DD-PBE0 gives interstitial H in amorphous In-Zn oxide (In:Zn = 1:1) (162-atom sample no. 7) (remark: a learned potential made the glass; not checked against measurements) a charge transition level ε(+1/-1) below the CBM using the lowest-energy site of each charge state (-1 state restricted to the hydride) of -0.85 eV and a CTL (+1/-1) depth from the CBM, most stable site at each charge of -0.65 eV.